{"compound": "In0.5Al0.5P/GaAs on GaAs(110)", "method": "HSE06+SOC", "electron barrier from the first layer into the second [eV]": -0.185, "lab value": "the interface of GaAs with In0.5Al0.5P: conduction band offset = 0.31 eV (In0.5Al0.5P's edge is the higher)"}
{"compound": "In0.5Ga0.5As0.25P0.75/In0.25Al0.75As0.375P0.625 heterojunction (substrate: GaAs(001))", "method": "HSE06+SOC", "electron barrier from the first layer into the second [eV]": 0.047}
{"compound": "In0.4375Al0.4375Ga0.125As/AlPSb (Sb fraction 0.5) heterojunction (substrate: InP(001))", "method": "HSE06+SOC", "remark": "the electron barrier from the first layer into the second and hole barrier from the first layer into the second missed their lab checks", "electron barrier from the first layer into the second [eV]": 0.268}
{"compound": "SiGe (Ge fraction 0.5625)/SiSn (Sn fraction 0.125) heterojunction (substrate: Ge(001))", "method": "HSE06+SOC", "remark": "the electron barrier from the first layer into the second missed its lab check", "electron barrier from the first layer into the second [eV]": -0.189, "hole barrier from the first layer into the second [eV]": 0.219, "calculated second layer's gap [eV]": 0.733}